At the DFT (r2SCAN) level, TiCoIrAl (space group F-43m) shows a N(EF) of 0.28 per eV per atom.
According to DFT (r2SCAN), CaPt12B6 (space group R-3m) has a zz component of the Ca electric-field-gradient tensor in its principal axis system of -0.95 ×10²¹ V/m², a Ca-site field-gradient asymmetry parameter of 0.00, a magnitude of the Ca quadrupole coupling constant of 0.937 MHz, a highest Ca NQR frequency of 0.201 MHz, a zz component of the B electric-field-gradient tensor in its principal axis system of 1.77 ×10²¹ V/m² and a B-site field-gradient asymmetry parameter of 0.01.
At the r2SCAN+rVV10 level, NpSnBr6 (space group C2/m) shows a conduction-band effective mass at 8° from the c axis of 3.5 m0 and an effective electron mass at 8° to the a* axis of 30 m0.
According to DFT (r2SCAN), HfTi3C2 (space group P-3m1) has an interband ε2 averaged over 800–2500 nm of 26.
At the r2SCAN+rVV10 level, Na2MgTe2 (space group Ibam) shows an energy above hull (E_hull) of 15 meV atom⁻¹, a cohesion energy of 2.89 eV atom⁻¹, a mass density of 3.53 g/cc and a ΔEf with SOC of -1.064 eV atom⁻¹.
At the DFT (r2SCAN) level, CaCo2In3 (space group Cmcm) shows a V/N of 20.2 Å3/atom.
At the DFT (r2SCAN) level, PtAl3 (space group Cmcm) shows a L* (CIELAB colour) of 81, an a* value of 2, a b* (CIELAB color) of -1 and a CIE 1976 a,b chroma of 2.
At the DFT (r2SCAN) level, MoPt2Ge2Si (space group Pmc21) (remark: metallic, and in good metals electrons carry most of the heat) shows a ratio of bulk modulus to shear modulus of 2.16, a vl of 5.08 km/s, a transverse sound velocity of 2.72 km/s, an average elastic wave velocity vm of 3.04 km/s, a Debye temperature TD of 362 K and a κ_min of 0.94 W/m·K.
According to DFT (r2SCAN), Y2PtAl3 (space group R-3m) has a compression modulus of 105 GPa.
According to DFT (r2SCAN), Hf2Pd3 (space group C2/m) has a V/N of 17.4 Å3/atom.
At the r2SCAN+rVV10 level, Rb2H2Te (space group C2/c) shows a mh* (2° from a) of 5.4 m0, a hole effective mass along the b axis of 6.2 m0 and a hole effective mass at 2° from the normal to the ab plane of 8.4 m0.
According to DFT (r2SCAN), Sr2Ca6Pd (space group Fm-3m) has an elastic modulus c11 of 24.5 GPa, an elastic modulus c12 of 14.3 GPa and an elastic modulus c44 of 14.0 GPa.
At the DFT (r2SCAN) level, phenakite-type LiZnAsO4 shows a ratio of bulk modulus to shear modulus of 2.89, a vl of 5.40 km/s, a transverse sound velocity of 2.63 km/s, an average elastic wave velocity vm of 2.95 km/s, a Debye temperature TD of 377 K and a κ_min of 1.1 W/m·K.
At the DFT (r2SCAN) level, LaHfB4 (space group P6/mmm) shows an imaginary part of the dielectric constant due to interband transitions at 3 eV of 13 and an imaginary part of the dielectric constant due to interband transitions at 5 eV of 9.0.
At the DFT (r2SCAN) level, BaZn2Sn2 (space group P4/nmm) shows a Ba 5d partial density of states at the Fermi level per eV per Ba atom of 0.18, a Zn 3d partial density of states at the Fermi level per eV per Zn atom of 0.008, a Sn 5s partial density of states at the Fermi level per eV per Sn atom of 0.042 and a Sn 5p partial density of states at the Fermi level per eV per Sn atom of 0.38.
At the r2SCAN+rVV10 level, Cs3AcU2Se6 (space group C2/m) shows an opposite-spin valence band edge below the VBM of 2.29 eV and an energy of the other spin channel's band edge above the conduction band minimum of 0.24 eV.